DFT results

formula  symmetry  functional  result
Dion–Jacobson layered perovskite CsBiNb2O7  -  r2SCAN  ⟨V_Bader⟩(Cs) 33.2 Å3; ⟨V_Bader⟩(Bi) 17.0 Å3; ⟨V_Bader⟩(Nb) 9.6 Å3; ⟨V_Bader⟩(O) 14.6 Å3
HfAuGe2  P4/nmm  r2SCAN  ⟨V_Bader⟩(Hf) 14.3 Å3; ⟨V_Bader⟩(Au) 18.9 Å3; ⟨V_Bader⟩(Ge) 19.1 Å3